compound & space group & expt. & theory & result \\
\hline
D022 trinickel aluminide & - & Ni3Al (Pm-3m): Poisson's ratio = 0.305 (polycrystal, 298 K); Ni3Al (Cu3Au type, Pm-3m): Debye temperature = 467 K (calorimetric, from fit at 10 to 15 K) & CHGNet 0.3.0 (machine-learned potential) & C$_{44}$ 69.51 GPa; isotropic Poisson ratio (VRH) 0.394; polycrystalline P-wave velocity 5.571 km s⁻¹; S-wave velocity of the polycrystalline material 2.327 km s⁻¹; θ$_{D}$^el 349.9 K \\
BaAu$_{3}$Ga & I4mm & - & MACE-MPA-0 (machine-learned potential) & C$_{44}$ 15.51 GPa; isotropic Poisson ratio (VRH) 0.379; polycrystalline P-wave velocity 2.648 km s⁻¹; S-wave velocity of the polycrystalline material 1.170 km s⁻¹; θ$_{D}$^el 135.5 K \\
CaMg$_{2}$AsSb & P3m1 & - & PET-OMat-S (machine-learned potential) & C$_{44}$ 31.27 GPa; isotropic Poisson ratio (VRH) 0.228; polycrystalline P-wave velocity 4.768 km s⁻¹; S-wave velocity of the polycrystalline material 2.830 km s⁻¹; θ$_{D}$^el 313.7 K \\
Ni$_{3}$Ag$_{2}$Cu$_{2}$ & I4mm & - & SevenNet-l3i5 (machine-learned potential) & C$_{44}$ 65.58 GPa; isotropic Poisson ratio (VRH) 0.349; polycrystalline P-wave velocity 4.631 km s⁻¹; S-wave velocity of the polycrystalline material 2.229 km s⁻¹; θ$_{D}$^el 315.1 K \\
Ti$_{2}$CoNi$_{2}$Si$_{4}$ & P$\bar{3}$m1 & - & MACE-MPA-0 (machine-learned potential) & C$_{44}$ 25.20 GPa; isotropic Poisson ratio (VRH) 0.378; polycrystalline P-wave velocity 6.404 km s⁻¹; S-wave velocity of the polycrystalline material 2.836 km s⁻¹; θ$_{D}$^el 393.8 K \\
BaAgSeF & P4/nmm & - & SevenNet-0 (machine-learned potential) & C$_{44}$ 19.53 GPa; isotropic Poisson ratio (VRH) 0.339; polycrystalline P-wave velocity 3.321 km s⁻¹; S-wave velocity of the polycrystalline material 1.641 km s⁻¹; θ$_{D}$^el 192.2 K \\
CrNi$_{4}$ & I4/m & - & MEAM (force field) & C$_{44}$ 117.5 GPa; isotropic Poisson ratio (VRH) 0.314; polycrystalline P-wave velocity 5.837 km s⁻¹; S-wave velocity of the polycrystalline material 3.041 km s⁻¹; θ$_{D}$^el 454.4 K \\
Hg4Mg3Se2Te5 & R3m & - & PET-OMAD-S (machine-learned potential) & C$_{44}$ 8.67 GPa; isotropic Poisson ratio (VRH) 0.381; polycrystalline P-wave velocity 2.942 km s⁻¹; S-wave velocity of the polycrystalline material 1.291 km s⁻¹; θ$_{D}$^el 136.4 K \\
Mn$_{4}$GaGe$_{3}$ & R3 & - & MACE-MPA-0 (machine-learned potential) & C$_{44}$ 72.23 GPa; isotropic Poisson ratio (VRH) 0.241; polycrystalline P-wave velocity 5.136 km s⁻¹; S-wave velocity of the polycrystalline material 2.999 km s⁻¹; θ$_{D}$^el 414.1 K \\
NiCu$_{15}$ & P$\bar{6}$m2 & - & SevenNet-0 (machine-learned potential) & C$_{44}$ 37.52 GPa; isotropic Poisson ratio (VRH) 0.369; polycrystalline P-wave velocity 4.687 km s⁻¹; S-wave velocity of the polycrystalline material 2.136 km s⁻¹; θ$_{D}$^el 315.7 K \\
CsAgRuCl6 & P312 & - & MACE-MPA-0 (machine-learned potential) & C$_{44}$ 5.20 GPa; isotropic Poisson ratio (VRH) 0.352; polycrystalline P-wave velocity 2.418 km s⁻¹; S-wave velocity of the polycrystalline material 1.155 km s⁻¹; θ$_{D}$^el 118.7 K \\
Li4ZnP2 & R-3m & - & MACE-MPA-0 (machine-learned potential) & C$_{44}$ 5.46 GPa; isotropic Poisson ratio (VRH) 0.313 \\